First-principles data

optB88-vdW run on SnInTa6 in Pm-3 (remark: doubtful: the cell and its end members may not have kept one structure) finished: mixing energy relative to Ta3Sn and Ta3In in the Pm-3n structure = 4.380 meV/atom